With r2SCAN+rVV10 with HSE06 band edges, we obtain for orthorhombic CaSnO3 (010) contacted by hexagonal NbN (10-10) (remark: this method failed a lab check: a barrier's change between two metals on one substrate) an electron barrier of 1.45 eV and a hole barrier of 2.76 eV. Calculations on Pt(001) on ThO2(111) (fluorite structure) with r2SCAN+rVV10 yield a spacing of 2.03 Å. With r2SCAN+rVV10 with HSE06 band edges, we obtain for B1 LiF (100) deposited on double perovskite Ca3WO6 (001) a valence offset (film less substrate) of -2.81 eV and a conduction offset (film less substrate) of 4.42 eV. With r2SCAN+rVV10 with HSE06 band edges, we obtain for F-43m AlAs(111)A on P21/m Zn3Mo2O9(001) a valence offset (film less substrate) of 2.41 eV and a conduction offset (film less substrate) of -0.0158 eV.